| Crystal | Space group | Case | Functional | Result |
|---|---|---|---|---|
| Ba3MoO6 (barium molybdenum oxide) | #225 | - | DD-r2SCANH with spin-orbit coupling | excess of the least direct gap over the band gap by DD-r2SCANH 0.05 eV |
| Sr5Bi2Sb2 | Cmce | - | r²SCAN | formation energy -1.2 eV/atom |
| intermetallic ScAgIn2 | #123 | - | r²SCAN | ratio of the second-greatest to the greatest of the three principal plasma energies 1; share of sunlight that a flat surface absorbs 39 %; transmittance of daylight through a film 10 nm thick 24 %; plasmonic quality −ε1/ε2 at 633 nm 0.13; reflectance at 633 nm 57 %; contrast of the reflectance between polarisations at 633 nm 9 points |
| Ruddlesden-Popper F7K3Ni2 | - | - | Meep, on r2SCAN+U with the gap of HSE06 | wire-grid extinction ratio at 365 nm 0.0 dB; wire-grid transmittance at 365 nm 97 % |
| Ca3Ga4O9 (calcium gallium oxide) | #35 | - | r²SCAN | bulk modulus 104 GPa |
| MgP2 (magnesium phosphide) | #98 | - | AMSET without the carriers' screening of phonons (r2SCAN's bands fitted to HSE06's, with spin-orbit coupling) | mobility of electrons at 600 K by AMSET 97 cm²/(V s); peak power factor with electrons at 600 K by AMSET 18.0 μW/(cm K²); Seebeck coefficient with 10¹⁹ electrons per cm³ at 600 K by AMSET -252 μV/K; peak figure of merit with electrons at 600 K for an assumed lattice 0.41; mobility of electrons at 600 K by AMSET along the second-best axis 72 cm²/(V s); rate at which polar phonons scatter electrons in the pure crystal at 600 K 63.4 per ps |
| AlCl2I | #12 | (31-2) slab | r2SCAN+rVV10 | surface energy 0.1 J/m2 |
| Hg2CdZnS4 (mercury cadmium zinc sulfide) | #121 | - | strained cells' levels (r2SCAN, without spin-orbit coupling) | electrons' deformation potential 4.7 eV |
| Na2Ti3O7 (sodium titanium oxide) | #11 | - | r2SCAN with the gap of HSE06, with independent particles | film's extinction coefficient k at 532 nm 0.00; film's refractive index n at 532 nm 2.09 |
| intermetallic YbNi4Cd | #216 | (210) slab | r²SCAN | surface energy 1.9 J/m2 |
| Co3Te8 (cobalt telluride) | #148 | - | r2SCAN+rVV10 | volume 23 Å³/atom |
| Li4Cu2Ag3 | P-1 | - | r²SCAN | net magnetic moment 0.0 μB/atom |
| As2CSc6 | #14 | - | r²SCAN | formation energy -0.9 eV/atom |
| ZnBeSe2 (zinc beryllium selenide) | #122 | - | ensemble Monte Carlo (on r2SCAN's valleys corrected by HSE06) | fall of the electrons' velocity between the field of its maximum and twice that field 13 %; maximum drift velocity of electrons 1.32 10⁷ cm/s; field at which electrons reach 90% of their maximum velocity 67 kV/cm; electron mobility along the field by Monte Carlo 280 cm²/(V s); mean energy of electrons at 20 kV/cm 0.045 eV; mean velocity of electrons over their first 50 nm at 20 kV/cm 0.44 10⁷ cm/s |
| intermetallic La3Pt4In7 | #12 | - | r²SCAN | bulk modulus 93 GPa |
| Hf2FeSi2 (hafnium iron silicide) | #12 | - | r2SCAN, with independent particles | film's extinction coefficient k at 193 nm 2.13; film's refractive index n at 193 nm 2.26; thickness for an optical density of 3 at 193 nm 49 nm |
| PSbSc2 | #194 | (10-12) slab | r²SCAN | surface energy 1.1 J/m2 |
| Co5Ni7 | Cmmm | - | r²SCAN | volume 11 Å³/atom |
| MgCdZn2S4 (magnesium cadmium zinc sulfide) | #121 | - | r2SCANh | static dielectric constant 8 |
| LiMg2Ag2 | Cmcm | (101) surface | r²SCAN | surface energy 0.9 J/m2 |
| SrMgCrF7 | P21/c | (12-1) surface | r2SCAN+U | ionization energy 7.4 eV |
| Y2Te3 (yttrium telluride) | #70 | - | Boltzmann equation in the hybrid HSE06 | share of the lattice thermal conductivity that is tunnelling between modes at 300 K by the Boltzmann equation in HSE06 6.83 %; ratio of the lattice thermal conductivity in HSE06 at 300 K in the best direction to that in the worst 1.09; lattice thermal conductivity in HSE06 at 300 K in the worst direction 2.42 W/(m K); mean width of the phonons, as a share of their frequency, in HSE06 at 300 K 1.2 %; mean lattice thermal conductivity at 300 K by the Boltzmann equation in HSE06 2.49 W/(m K) |
| H2NaP | #15 | - | strained cells' levels (r2SCAN, without spin-orbit coupling) | holes' deformation potential 0.7 eV |
| Gd3CuO6 (gadolinium copper oxide) | #148 | - | r2SCAN+U | density 7.52 g/cm³; energy above competing phases 106 meV/atom |